Simulation summary

OH-terminated α-cristobalite SiO₂(101) (single silanols, 4.9 OH/nm²), MoOCl4 adsorbed, 1.63 nm² surface unit cell, gas-phase pressure of 10 Pa
functional: transition-state theory on rev-vdW-DF2//r2SCAN+rVV10
remark: not checked against measurements
log10 of the equilibrium fractional coverage by the intact molecule, ignoring reactions (250 °C): -7.0

amorphous Al₂O₃ with 7.2 OH/nm², H2O adsorbed on a full inhibitor layer of (dimethylamino)trimethylsilane (bound by SiMe3(NMe2) + H* → SiC3H9* + C2H7N; 2.7 per nm²), 1.11 nm² surface unit cell, gas-phase pressure of 10 Pa
functional: transition-state theory on rev-vdW-DF2//r2SCAN+rVV10
remark: r2SCAN+rVV10 missed its lab check on layers' densities and losses; one patch of a glass that a learned potential made; the slab has a lower form
log10 of the equilibrium fractional coverage by the intact molecule, ignoring reactions (250 °C): -5.8